{"formula": "amorphous In-Ga-Zn oxide (In:Ga:Zn = 1:4:1)", "case": "O atom (bonded to 3 Ga; 3.29 Å from the defect) at an O vacancy holding two H (charge +2; as one H on metal and a hydroxyl; the missing O was bonded to 2 Ga and 1 Zn; nearest metals Ga at 1.9 Å, Ga at 2.2 Å, Zn at 2.6 Å, Ga at 3.0 Å and Ga at 3.6 Å)", "xc": "r2SCAN", "remark": "such values missed their lab check; a learned potential made the glass", "quadrupole coupling C_Q of ¹⁷O [MHz]": 6.14, "field-gradient asymmetry η": 0.30}
{"formula": "amorphous InGaO_x (In/Ga = 1/2)", "case": "O atom (bonded to 3 In and 1 Ga; 2.77 Å from the defect) at an O vacancy holding one H (charge +1; as H on metal; the missing O was bonded to 2 Ga; nearest metals Ga at 1.8 Å, Ga at 2.0 Å, Ga at 2.7 Å, In at 3.3 Å and In at 3.6 Å)", "xc": "LAK on r2SCAN geometries", "remark": "such values missed their lab check; a learned potential made the glass", "quadrupole coupling C_Q of ¹⁷O [MHz]": 3.26}
{"formula": "amorphous GaZnO_x (Ga/Zn = 1/2)", "case": "O atom (neighbours Ga at 1.87 Å (which has 4 O), Ga at 1.95 Å (4 O), Zn at 2.07 Å (4 O), Zn at 2.16 Å (4 O); 2.89 Å from the defect) at an O vacancy (charge +2; the missing O was bonded to 3 Zn; nearest metals Zn at 2.1 Å, Zn at 2.7 Å, Zn at 2.7 Å, Ga at 3.2 Å and Zn at 3.3 Å)", "xc": "LAK on r2SCAN geometries", "remark": "such values missed their lab check; a learned potential made the glass; includes a lasting rearrangement of the glass", "quadrupole coupling C_Q of ¹⁷O [MHz]": 2.66, "field-gradient asymmetry η": 0.87}
{"formula": "amorphous 3:2:1 indium-gallium-zinc oxide", "case": "O atom (bonded to 2 In and 1 Ga at 1.84 to 2.11 Å), defect-free quenched configuration #5", "xc": "r2SCAN with semicore states", "remark": "such values missed their lab check; a learned potential made the glass", "quadrupole coupling C_Q of ¹⁷O [MHz]": 5.15}
{"formula": "non-crystalline InGaZnO₄ formed by cooling at 3 kelvin per picosecond", "case": "O atom (bonded to 1 In, 1 Ga and 1 Zn; to 1 In, 1 Ga and 2 Zn without the defect; 1.95 Å from the defect) at interstitial H (charge +1; as a hydroxyl; nearest metals Ga at 2.4 Å, Zn at 2.5 Å, In at 2.9 Å, Zn at 3.0 Å and Ga at 3.3 Å)", "xc": "r2SCAN", "remark": "such values missed their lab check; a learned potential made the glass; the sign means little, as η is near 1", "quadrupole coupling C_Q of ¹⁷O [MHz]": 2.80, "field-gradient asymmetry η": 0.92}
{"formula": "amorphous In-Ga-Zn oxide (In:Ga:Zn = 4:1:1)", "case": "O atom (bonded to 2 In, 1 Ga and 1 Zn; 3.72 Å from the defect) at an O vacancy holding two H (charge +2; as one H on metal and a hydroxyl; the missing O was bonded to 3 In and 1 Zn; nearest metals In at 2.1 Å, In at 2.3 Å, Zn at 2.3 Å, In at 2.6 Å and Ga at 3.3 Å)", "xc": "HSE06 on r2SCAN geometries", "remark": "such values missed their lab check; a learned potential made the glass", "quadrupole coupling C_Q of ¹⁷O [MHz]": 2.10}
{"formula": "amorphous Ga-Zn oxide (Ga:Zn = 2:1)", "case": "O atom (bonded to 2 Ga and 1 Zn; 3.91 Å from the defect) at interstitial H (charge -1; as a hydroxyl; nearest metals Ga at 2.4 Å, Zn at 2.5 Å, Zn at 2.6 Å, Zn at 2.6 Å and Ga at 2.7 Å)", "xc": "r2SCAN", "remark": "such values missed their lab check; a learned potential made the glass; metals trap two of the electrons; includes a lasting rearrangement of the glass", "quadrupole coupling C_Q of ¹⁷O [MHz]": 5.49, "field-gradient asymmetry η": 0.66}
{"formula": "amorphous GaZnO_x (Ga/Zn = 5/1)", "case": "O atom (bonded to 2 Ga and 2 Zn; 3.89 Å from the defect) at an O vacancy holding one H (charge +1; as H on metal; the missing O was bonded to 3 Ga; nearest metals Ga at 1.9 Å, Ga at 2.0 Å, Ga at 2.3 Å, Ga at 3.4 Å and Ga at 3.4 Å)", "xc": "HSE06 on r2SCAN geometries", "remark": "such values missed their lab check; a learned potential made the glass", "quadrupole coupling C_Q of ¹⁷O [MHz]": 2.72}
{"formula": "amorphous In-Zn oxide (In:Zn = 1:1)", "case": "O atom (bonded to 3 In at 2.01 to 2.10 Å), defect-free, quenched sample 7", "xc": "LAK on r2SCAN geometries", "remark": "such values missed their lab check; a learned potential made the glass", "quadrupole coupling C_Q of ¹⁷O [MHz]": 5.38}
{"formula": "amorphous 2:1:2 indium-gallium-zinc oxide", "case": "O atom (bonded to 2 In, 1 Ga and 1 Zn; to 1 In, 1 Ga and 1 Zn without the defect; 2.75 Å from the defect) at interstitial H (charge -1; as H on metal; nearest metals In at 1.8 Å, In at 2.0 Å, Zn at 2.4 Å, Zn at 2.7 Å and In at 3.2 Å)", "xc": "LAK on r2SCAN geometries", "remark": "such values missed their lab check; a learned potential made the glass; usually not the lowest form at this charge", "quadrupole coupling C_Q of ¹⁷O [MHz]": 1.87}
{"formula": "amorphous In-Ga-Zn oxide (In:Ga:Zn = 3:1:1)", "case": "O atom (bonded to 4 In; 2.63 Å from the defect) at an O vacancy holding two H (charge +2; as one H on metal and a hydroxyl; the missing O was bonded to 2 In and 1 Ga; nearest metals Ga at 1.7 Å, In at 2.3 Å, In at 2.9 Å, In at 3.3 Å and Zn at 3.4 Å)", "xc": "LAK on r2SCAN geometries", "remark": "such values missed their lab check; a learned potential made the glass; includes a lasting rearrangement of the glass; the sign means little, as η is near 1", "quadrupole coupling C_Q of ¹⁷O [MHz]": 1.93}
{"formula": "amorphous In-Zn oxide (In:Zn = 1:3)", "case": "O atom (bonded to 4 Zn at 1.96 to 2.05 Å), defect-free, quenched sample 5", "xc": "r2SCAN with semicore states", "remark": "such values missed their lab check; a learned potential made the glass", "quadrupole coupling C_Q of ¹⁷O [MHz]": -1.51}
{"formula": "amorphous 5:1:6 indium-gallium-zinc oxide", "case": "O atom (bonded to 1 Ga and 3 Zn; 3.80 Å from the defect) at an O vacancy (charge +2; the missing O was bonded to 2 In and 2 Zn; nearest metals Zn at 2.1 Å, In at 2.2 Å, In at 2.3 Å, Zn at 2.4 Å and Zn at 3.2 Å)", "xc": "LAK on r2SCAN geometries", "remark": "such values missed their lab check; a learned potential made the glass", "quadrupole coupling C_Q of ¹⁷O [MHz]": -3.21}
{"formula": "amorphous In-Ga-Zn oxide (In:Ga:Zn = 2:3:1)", "case": "O atom (bonded to 1 In, 2 Ga and 1 Zn; 3.39 Å from the defect) at an O vacancy holding one H (charge +1; as H on metal; the missing O was bonded to 1 In, 1 Ga and 1 Zn; nearest metals In at 1.7 Å, Zn at 2.1 Å, Ga at 2.4 Å, In at 3.2 Å and In at 3.4 Å)", "xc": "LAK on r2SCAN geometries", "remark": "such values missed their lab check; a learned potential made the glass; includes a lasting rearrangement of the glass", "quadrupole coupling C_Q of ¹⁷O [MHz]": 3.16}
{"formula": "amorphous 1:1:2 indium-gallium-zinc oxide", "case": "O atom (bonded to 1 In and 2 Zn; 1.56 Å from the defect) at interstitial H (charge -1; as a hydroxyl; nearest metals Zn at 2.2 Å, In at 2.4 Å, Zn at 2.4 Å, Zn at 2.7 Å and Zn at 3.0 Å)", "xc": "r2SCAN", "remark": "such values missed their lab check; a learned potential made the glass; it may ionize in a larger cell; metals trap two of the electrons, and in HSE06 such forms are almost never as stable as charge +1", "quadrupole coupling C_Q of ¹⁷O [MHz]": 3.01, "field-gradient asymmetry η": 0.87}
{"formula": "amorphous InZnO_x (In/Zn = 5/1)", "case": "O atom (bonded to 3 In and 1 Zn; 2.64 Å from the defect) at interstitial H (charge -1; as H on metal; nearest metals Zn at 1.7 Å, In at 2.0 Å, Zn at 2.5 Å, Zn at 3.2 Å and In at 3.3 Å)", "xc": "HSE06 on r2SCAN geometries", "remark": "such values missed their lab check; a learned potential made the glass; usually not the lowest form at this charge", "quadrupole coupling C_Q of ¹⁷O [MHz]": -1.56}
{"formula": "amorphous 1:3:6 indium-gallium-zinc oxide", "case": "O atom (bonded to 1 In, 1 Ga and 1 Zn; 3.30 Å from the defect) at an O vacancy holding one H (charge +1; as H on metal; the missing O was bonded to 4 Zn; nearest metals Zn at 1.8 Å, Zn at 2.1 Å, Zn at 2.7 Å, Zn at 2.8 Å and Ga at 3.5 Å)", "xc": "LAK on r2SCAN geometries", "remark": "such values missed their lab check; a learned potential made the glass", "quadrupole coupling C_Q of ¹⁷O [MHz]": 4.59}
{"formula": "amorphous In-Ga-Zn oxide (In:Ga:Zn = 1:3:2)", "case": "O atom (bonded to 2 In and 1 Ga; 3.34 Å from the defect) at an O vacancy (charge 0; the missing O was bonded to 3 Ga; nearest metals Ga at 1.6 Å, Ga at 2.5 Å, Zn at 2.6 Å, Ga at 2.6 Å and Ga at 3.3 Å)", "xc": "LAK on r2SCAN geometries", "remark": "such values missed their lab check; a learned potential made the glass", "quadrupole coupling C_Q of ¹⁷O [MHz]": 5.84}
{"formula": "amorphous Ga-Zn oxide (Ga:Zn = 1:1)", "case": "O atom (bonded to 1 Ga and 2 Zn; 2.82 Å from the defect) at an O vacancy holding one H (charge -1; as H on metal; the missing O was bonded to 2 Ga and 2 Zn; nearest metals Ga at 1.7 Å, Zn at 2.1 Å, Ga at 2.3 Å, Zn at 2.4 Å and Zn at 2.8 Å)", "xc": "LAK on r2SCAN geometries", "remark": "such values missed their lab check; a learned potential made the glass; it may ionize in a larger cell; metals trap two of the electrons", "quadrupole coupling C_Q of ¹⁷O [MHz]": 5.17}
{"formula": "amorphous InGaO_x (In/Ga = 1/5)", "case": "O atom (bonded to 3 Ga; 3.48 Å from the defect) at an O vacancy holding two H (charge 0; as two H on metals; the missing O was bonded to 3 Ga; nearest metals Ga at 1.9 Å, Ga at 2.0 Å, Ga at 2.1 Å, Ga at 3.7 Å and Ga at 3.9 Å)", "xc": "LAK on r2SCAN geometries", "remark": "such values missed their lab check; a learned potential made the glass", "quadrupole coupling C_Q of ¹⁷O [MHz]": 4.96}
{"formula": "amorphous In-Zn oxide (In:Zn = 1:2)", "case": "O atom (bonded to 4 Zn; 3.76 Å from the defect) at interstitial H (charge -1; as a hydroxyl; nearest metals Zn at 2.2 Å, Zn at 2.2 Å, Zn at 2.6 Å, In at 2.7 Å and In at 2.9 Å)", "xc": "HSE06 on r2SCAN geometries", "remark": "such values missed their lab check; a learned potential made the glass; it may ionize in a larger cell; metals trap two of the electrons, and in HSE06 such forms are almost never as stable as charge +1", "quadrupole coupling C_Q of ¹⁷O [MHz]": 1.01}
{"formula": "amorphous GaZnO_x (Ga/Zn = 1/5)", "case": "O atom (bonded to 1 Ga and 3 Zn; 3.79 Å from the defect) at an O vacancy holding one H (charge +1; as H on metal; the missing O was bonded to 1 Ga and 3 Zn; nearest metals Ga at 1.8 Å, Zn at 2.1 Å, Zn at 2.6 Å, Zn at 2.8 Å and Ga at 3.2 Å)", "xc": "LAK on r2SCAN geometries", "remark": "such values missed their lab check; a learned potential made the glass", "quadrupole coupling C_Q of ¹⁷O [MHz]": -2.81}
{"formula": "amorphous 10:1:1 indium-gallium-zinc oxide", "case": "O atom (bonded to 4 In at 2.10 to 2.45 Å), defect-free quenched configuration #6", "xc": "r2SCAN with semicore states", "remark": "such values missed their lab check; a learned potential made the glass", "quadrupole coupling C_Q of ¹⁷O [MHz]": 2.47}
{"formula": "amorphous 1:2:1 indium-gallium-zinc oxide", "case": "O atom (bonded to 1 In and 2 Ga at 1.85 to 2.08 Å), defect-free quenched configuration #5", "xc": "LAK on r2SCAN geometries", "remark": "such values missed their lab check; a learned potential made the glass", "quadrupole coupling C_Q of ¹⁷O [MHz]": 5.91}
{"formula": "amorphous InGaO_x (In/Ga = 3/1)", "case": "O atom (bonded to 3 In at 2.04 to 2.21 Å), defect-free quenched configuration #5", "xc": "LAK on r2SCAN geometries", "remark": "such values missed their lab check; a learned potential made the glass; the sign means little, as η is near 1", "quadrupole coupling C_Q of ¹⁷O [MHz]": -4.08}
{"formula": "amorphous In-Ga-Zn oxide (In:Ga:Zn = 1:1:4)", "case": "O atom (bonded to 4 Zn at 1.95 to 2.05 Å), defect-free, quenched sample 6", "xc": "LAK on r2SCAN geometries", "remark": "such values missed their lab check; a learned potential made the glass", "quadrupole coupling C_Q of ¹⁷O [MHz]": 2.00}
{"formula": "amorphous 2:1:3 indium-gallium-zinc oxide", "case": "O atom (bonded to 1 In and 3 Zn; 2.91 Å from the defect) at an O vacancy holding two H (charge 0; as two H on metals; the missing O was bonded to 4 In; nearest metals In at 2.2 Å, In at 2.3 Å, In at 2.4 Å, In at 2.8 Å and Zn at 3.0 Å)", "xc": "r2SCAN", "remark": "such values missed their lab check; a learned potential made the glass", "quadrupole coupling C_Q of ¹⁷O [MHz]": -2.06, "field-gradient asymmetry η": 0.62}
{"formula": "amorphous In-Zn oxide (In:Zn = 1:5)", "case": "O atom (bonded to 1 In and 4 Zn at 2.01 to 2.31 Å), defect-free, quenched sample 5", "xc": "LAK on r2SCAN geometries", "remark": "such values missed their lab check; a learned potential made the glass", "quadrupole coupling C_Q of ¹⁷O [MHz]": 2.37}
{"formula": "amorphous InGaO_x (In/Ga = 1/1)", "case": "O atom (bonded to 2 In and 2 Ga; to 1 In and 2 Ga without the defect; 3.00 Å from the defect) at an O vacancy with one H 2.1 Å away (charge -1; as H on metal; the missing O was bonded to 2 In and 1 Ga; the metals nearest to the vacant site are Ga at 1.6 Å, In at 2.0 Å, In at 2.2 Å, In at 3.7 Å and Ga at 3.7 Å)", "xc": "HSE06 on r2SCAN geometries", "remark": "such values missed their lab check; a learned potential made the glass; it may ionize in a larger cell; metals trap two of the electrons, and in HSE06 such forms are almost never as stable as charge +1", "quadrupole coupling C_Q of ¹⁷O [MHz]": 3.65}
{"formula": "amorphous 5:1:3 indium-gallium-zinc oxide", "case": "O atom (bonded to 3 In and 1 Zn; 3.12 Å from the defect) at interstitial H (charge -1; as H on metal; nearest metals Zn at 1.7 Å, In at 1.9 Å, Zn at 2.5 Å, Ga at 2.9 Å and In at 3.2 Å)", "xc": "r2SCAN", "remark": "such values missed their lab check; a learned potential made the glass; usually not the lowest form at this charge", "quadrupole coupling C_Q of ¹⁷O [MHz]": 2.66, "field-gradient asymmetry η": 0.13}